## gallium substituting for hafnium near the interface of amorphous HfO2 on amorphous In3GaZn2O8, 5.8 Å from interface 1 in a-HfO2, coordinated by 6 O
HISS results
remark: one site in one model; a metastable level in HSE06; involves a charge at which the stack's own anions bond to each other; the same calculation in HSE06 missed its lab check
Fermi level above the amorphous In3GaZn2O8 VBM at which charge states +1 and 0 have equal formation energy: 1.99 eV

## β-gallia, Se(O) defect, charge +1, spin 1/2, on the O site with 3 Ga at a mean 1.91 Å, about C1 symmetry, nucleus: Ga with 5 O at 1.92 to 2.14 Å and 1 Se at 2.40 Å, 2.4 Å from the atom with the most spin
DD-PBE0 on HSE06 geometries results
remark: this charge is never the stable one; the isotropic part lacks core polarization
isotropic hf interaction constant a of ⁶⁹Ga: -39.9 MHz
⁶⁹Ga anisotropic hyperfine parameter b (A∥ = a + 2b): 0.56 MHz

## excess oxygen atom in a-W50Si20N30, ensemble average over cells, no zero-point contribution
r²SCAN results
remark: not checked against measurements; a learned potential made the glass
solution energy E_sol at the lowest-energy site (per atom, referenced to triplet O2 gas): -3.27 eV

## In2O3 in the amorphous phase, In atom (bonded to 5 O; 3.86 Å from the defect) at an O vacancy holding one H (charge +1; as H on metal; the missing O was bonded to 4 In; nearest metals In at 2.2 Å, In at 2.3 Å, In at 2.3 Å, In at 2.6 Å and In at 3.9 Å)
LAK on r2SCAN geometries results
remark: such values missed their lab check, which had only other elements; a learned potential made the glass
C_Q (e²qQ/h) of ¹¹⁵In: -193 MHz

## ZnInGaO4 (R3m), Ce on Zn's site, ordered model, charge +2, no free-carrier scattering, 1e20 defects/cm³, averaged over directions
PBEsol (partly with r2SCAN force constants) + T-matrix and Boltzmann transport results
remark: the same calculation in r2SCAN missed its lab check on dopants that give free carriers; the defect's scattering is probably a little low; the real, disordered material conducts heat much less well
phonon thermal conductivity at 300 K with defect-induced force-constant changes but no mass difference: 15.1 W m-1 K-1

## atomic O on the stepped Ru(10-15) surface, most favorable site of the most weakly adsorbed atom at a surface coverage of 14.8 O atoms per nm² (15 per supercell), the rest left on the surface
rev-vdW-DF2 results
frequency ν of the softest of the three localized O modes with the host held fixed: 483 1/cm
O vibrational frequency (second highest of three modes, frozen lattice): 498 1/cm
wavenumber ν̃ of the highest of three localised oxygen vibrations in a static lattice: 524 1/cm

## hydroxylated wurtzite ZnO(10-10), with 3.0 terminal OH, 3.0 bridging OH and 3.0 H2O per nm², adsorbed product of the step O-H* + GaMe3 → O-GaMe2* + CH4, coverage 0.75 per nm²
r2SCAN on r2SCAN+rVV10 geometries results
remark: the product may have lower forms
ΔVL on adsorption with respect to the adsorbate-free substrate: 0.06 eV

## reaction Ni(Me-amd)2(g) + 4 AlH3(N(CH3)3)(g) → NiAl3(s) + AlH2(Me-amd)(g) + CH3NC(CH3)NCH2(g) + 4 N(CH3)3(g) + 11/2 H2(g), Me-amd: N,N'-dimethylacetamidinate
CCSD(T) with measured sublimation enthalpies and rev-vdW-DF2's formation energy of the solid results
ΔH_r at 298 K: -1.29 eV